With r2SCAN+rVV10, we obtain for bis(2,4-dimethylpentadienyl)ruthenium adsorbed on a full inhibitor layer of aniline (bound by aniline → C6H6N* + ½ H2; 5.4 per nm²), less one molecule per cell, on clean (111) surface of copper (1.48 nm² cell) a smallest separation between an C atom of the molecule and an H atom of an inhibitor of 2.51 Å, a vertical position of the precursor's Ru atom relative to the topmost non-hydrogen atom of the unperturbed layer, positive above of 3.6 Å and a net QTAIM (Bader) charge of the adsorbed species of 0.01 e.
Calculations on bis(ethylcyclopentadienyl)ruthenium adsorbed on a full inhibitor layer of phenol (bound by phenol + OH* → C6H5O* + H2O; 4.1 per nm²), less one molecule per cell, on amorphous SiO2 surface bearing 4.1 OH groups per nm² (1.45 nm² cell) with r2SCAN+rVV10 (remark: one patch of a glass that a learned potential made; the slab has a lower form) yield a smallest separation between an C atom of the molecule and an H atom of an inhibitor of 2.50 Å, a vertical position of the precursor's Ru atom relative to the topmost non-hydrogen atom of the unperturbed layer, positive above of 0.1 Å and a net QTAIM (Bader) charge of the adsorbed species of 0.02 e.
With r2SCAN+rVV10, we obtain for tricarbonyl(trimethylenemethane)ruthenium adsorbed on a full inhibitor layer of (dimethylamino)dimethyl(octyl)silane (bound by SiMe2(nOct)(NMe2) → SiC12H28N* + ½ H2; 1.9 per nm²), less one molecule per cell, on clean (0001) surface of ruthenium (1.57 nm² cell) (remark: it binds more strongly between the inhibitors; the reference layer relaxed to a lower form) a smallest separation between an C atom of the molecule and an H atom of an inhibitor of 2.70 Å, a vertical position of the precursor's Ru atom relative to the topmost non-hydrogen atom of the unperturbed layer, positive above of 1.6 Å and a net QTAIM (Bader) charge of the adsorbed species of -0.02 e.